{"compound": "tetragonal Sc2Ba2O5", "space_group": "P4/mmm", "method": "r2SCAN", "ρ [g/cm3]": 5.227, "average nearest-neighbor distance [angstrom]": 2.219, "lattice parameter a [angstrom]": 4.143, "lattice constant c [angstrom]": 8.226, "average Sc-site bond length (5 nearest neighbors) [angstrom]": 2.071}